According to r²SCAN, a pair made of a Sn substitutional and interstitial C in C [Fd-3m] (Cs geometry, charge q = -1) (remark: the defect has a further local mode, which wasn't calculated) has an average distance between the defect C atom and 2 neighboring C atoms of 1.347 Å and a net integrated spin magnetization of 1 μB.